First-principles data

* trigonal Mo4SSe7 (P3m1, no. 156), +0.5% biaxial strain parallel to (0001): PBE+D3(BJ) (remark: doubtful) m_e* 0.62 m₀